Simulation summary

Task: estimate the r²SCAN shifted to the HSE06 gap result for monoclinic Ca₂RhTaO₆ (No. 14).
Answer: threshold energy for direct absorption of 1 per micrometer 3.17 eV, theoretical offset of the absorption onset above the band gap 0.21 eV, threshold energy for direct absorption of 10 per micrometer 3.84 eV, 589 nm absorption coefficient due to k-conserving transitions 0.00 per μm and ideal solar cell efficiency for a 0.5 μm thick absorber with direct absorption only 2.9 %

Q: What does r2SCAN give for orthorhombic ZrSi₂ (No. 63)?
A: The real dielectric function ε1(633 nm) is 11 and the imaginary relative permittivity (2nk) at 633 nm is 25.

Q: What does r2SCAN give for SrMg11Ni (C2/m)?
A: The ωp is 4.56 eV, the root-mean-square Fermi velocity is 5.64 ×10⁵ m/s, the product of resistivity and mean free path is 14.7 ×10⁻¹⁶ Ω m², the minimum plasma energy ħω_p is 4.33 eV, the plasma frequency along the direction where it is highest is 4.83 eV and the figure of merit ρλ along the optimal transport axis is 13.7 ×10⁻¹⁶ Ω m².

Task: estimate the r2SCAN result for the 119Sn Mössbauer spectrum of TiFeSn (Pnma).
Answer: isomer shift (IS) at the Sn site relative to CaSnO₃ or SnO₂ 1.55 mm/s, Sn quadrupole splitting -0.99 mm/s, principal EFG component Vzz at the Sn site 11.9 ×10²¹ V/m² and Sn-site field-gradient asymmetry parameter 0.15

Q: What does r2SCAN give for tetragonal Mg₄Rh₃Pt (No. 139)?
A: The volume is 14.9 A^3/atom.

Q: What does r²SCAN with spin–orbit coupling give for orthorhombic K₂NaAgSe₂ (No. 72)?
A: The spin splitting of the valence band is 0.00 meV, the spin-splitting parameter α of the valence band is 0.00 eV Å, the conduction-band spin splitting is 0.00 meV and the coefficient α of the linear-in-k spin splitting in the conduction band is 0.00 eV Å.

Q: What does r2SCAN give for tetragonal Sm₂Hf₂O₅S₂ (No. 139)?
A: The hole effective mass mh* in the (001) plane is 0.49 m0.

Task: estimate the r2SCAN result for hexagonal Zr₇Ni₃ (No. 186).
Answer: minimum zirconium–nickel bond distance d_min 2.58 Å